Q: What does r2SCAN meta-GGA give for In on Ga's site next to Li on Ga's site in wurtzite GaN (P63mc) (charge -2, Cs symmetry, local vibrational mode: the 9th highest of 9, in a phonon gap) (remark: its lab check passed, but had no case like this)?
A: The harmonic isotope shift for ⁷Li → ⁶Li substitution at the defect Li site is 7.6 cm-1 and the harmonic ¹⁴N → ¹⁵N isotope shift for an N atom 2.02 Å from the defect Li atom is -4.0 cm-1.